First-principles data

RPBE on rescaled r2SCAN geometries gives interstitial N in Ir (Fm-3m) (under 1 bar of N2, if no compound forms) (remark: the same calculation in r2SCAN missed its lab check on heats of solution) a log10 of the solubility in N atoms per host atom (100 °C) of -47.3, a log10 of the solubility in N atoms per host atom (400 °C) of -28.3 and a log10 of the solubility in N atoms per host atom (800 °C) of -19.4. DFT-r2SCAN gives interstitial N in PtAl2 (Fm-3m) (under 1 bar of N2, if no compound forms) (remark: not checked against measurements; a lower, broken-up form of the interstitial isn't counted) a log10 of the solubility in N atoms per host atom (100 °C) of -20.2, a log10 of the solubility in N atoms per host atom (400 °C) of -13.0 and a log10 of the solubility in N atoms per host atom (800 °C) of -9.6. RPBE on rescaled r2SCAN geometries gives interstitial nitrogen in Pd2Si (P-62m) (p(N2) = 1 bar, compound formation neglected) (remark: not checked against measurements) a log10 of the solubility in N atoms per host atom (100 °C) of -34.5, a log10 of the solubility in N atoms per host atom (400 °C) of -21.1 and a log10 of the solubility in N atoms per host atom (800 °C) of -14.8. r2SCAN+rVV10 on rescaled r2SCAN geometries gives interstitial nitrogen in Pd (Fm-3m) (in 1 bar NH3 + 1 bar H2, provided no compound precipitates) (remark: the same calculation in r2SCAN missed its lab check on heats of solution; run without spin, though r2SCAN would give the crystal moments) a log10 of the solubility in N atoms per host atom (100 °C) of -23.5, a log10 of the solubility in N atoms per host atom (400 °C) of -12.3 and a log10 of the solubility in N atoms per host atom (800 °C) of -6.9. DFT-r2SCAN predicts that N bound to a monovacancy in Zr (P63/mmc) (vacancies in thermal equilibrium, N2 partial pressure of 1 bar, neglecting compound formation) (remark: not checked against measurements; a site further from the vacancy may bind it more; beyond the dilute limit, so only a formal value) has a log10 of the solubility in N atoms per host atom (100 °C) of 14.5, a log10 of the solubility in N atoms per host atom (400 °C) of 6.4 and a log10 of the solubility in N atoms per host atom (800 °C) of 2.8. RPBE on rescaled r2SCAN geometries predicts that interstitial nitrogen in Mo (Im-3m) (p(N2) = 1 bar, compound formation neglected) (remark: the same calculation in r2SCAN missed its lab check on heats of solution) has a log10 of the solubility in N atoms per host atom (100 °C) of -16.8, a log10 of the solubility in N atoms per host atom (400 °C) of -11.0 and a log10 of the solubility in N atoms per host atom (800 °C) of -8.3. DFT-r2SCAN predicts that interstitial nitrogen in RhAl (Pm-3m) (p(N2) = 1 bar, compound formation neglected) (remark: not checked against measurements) has a log10 of the solubility in N atoms per host atom (100 °C) of -44.1, a log10 of the solubility in N atoms per host atom (400 °C) of -26.2 and a log10 of the solubility in N atoms per host atom (800 °C) of -17.8. DFT-r2SCAN gives interstitial N in TaC (Fm-3m) (under 1 bar each of NH3 and H2, if no compound forms) (remark: not checked against measurements) a log10 of the solubility in N atoms per host atom (100 °C) of -60.5, a log10 of the solubility in N atoms per host atom (400 °C) of -32.9 and a log10 of the solubility in N atoms per host atom (800 °C) of -19.9. RPBE on rescaled r2SCAN geometries gives N trapped at a vacancy in V (Im-3m) (vacancies in equilibrium, under 1 bar of N2, if no compound forms) (remark: not checked against measurements; run without spin, though r2SCAN would give the crystal moments; a site further from the vacancy may bind it more) a log10 of the solubility in N atoms per host atom (100 °C) of -3.5, a log10 of the solubility in N atoms per host atom (400 °C) of -3.6 and a log10 of the solubility in N atoms per host atom (800 °C) of -3.6. RPBE on rescaled r2SCAN geometries gives interstitial nitrogen in Al (Fm-3m) (in 1 bar NH3 + 1 bar H2, provided no compound precipitates) (remark: the same calculation in r2SCAN missed its lab check on heats of solution; beyond the dilute limit, so only a formal value) a log10 of the solubility in N atoms per host atom (100 °C) of -0.8, a log10 of the solubility in N atoms per host atom (400 °C) of 0.2 and a log10 of the solubility in N atoms per host atom (800 °C) of 0.8. PBEsol on rescaled r2SCAN geometries gives interstitial N in Cu (Fm-3m) (under 1 bar each of NH3 and H2, if no compound forms) (remark: the same calculation in r2SCAN missed its lab check on heats of solution) a log10 of the solubility in N atoms per host atom (100 °C) of -36.4, a log10 of the solubility in N atoms per host atom (400 °C) of -19.6 and a log10 of the solubility in N atoms per host atom (800 °C) of -11.6. r2SCAN on rescaled RPBE geometries gives interstitial nitrogen in Co (P63/mmc) (FM, at 1 bar N2, compound formation neglected) (remark: the same calculation in RPBE missed its lab check on heats of solution; this functional tends to overestimate metals' moments) a log10 of the solubility in N atoms per host atom (100 °C) of -14.5, a log10 of the solubility in N atoms per host atom (400 °C) of -10.0 and a log10 of the solubility in N atoms per host atom (800 °C) of -7.9.